Within HISS, a gold-for-silicon substitution (Au(Si)) in 3C-CSi (total magnetic moment 1 μB for q = +2 and 2 μB for q = +1) (remark: such values missed their lab check) is found to have a lattice relaxation energy in charge state +2, starting from the relaxed structure of charge state +1 of 0.24 eV, a Huang–Rhys factor on the q = +2 potential energy surface, starting from the q = +1 structure of 4.1, an effective phonon energy at charge +2, +2/+1 configuration coordinate of 45 meV, a lattice relaxation energy in charge state +1, starting from the relaxed structure of charge state +2 of 0.25 eV, a Huang–Rhys factor on the q = +1 potential energy surface, starting from the q = +2 structure of 4.2 and an effective phonon energy at charge +1, +2/+1 configuration coordinate of 48 meV.